DFT results

Q: What does r2SCAN with a full core hole give for an O atom (neighbours Zn at 1.83 Å (which has 3 O), Ga at 1.84 Å (4 O), In at 2.15 Å (6 O); 3.07 Å from the defect) at an O vacancy (charge +2; the missing O was bonded to 1 Ga and 3 Zn; nearest metals Ga at 2.3 Å, Zn at 2.6 Å, Zn at 3.1 Å, Zn at 3.5 Å and Ga at 3.6 Å) in InGaZnO4 (amorphous, low density, 5.53 g/cm³) (remark: such values missed their lab check; a learned potential made the glass)?
A: The shift of the onset of the O K-edge absorption (relative to the same atom without the defect) is -0.98 eV and the shift of the centroid of the O K-edge absorption (relative to the same atom without the defect) is -0.24 eV.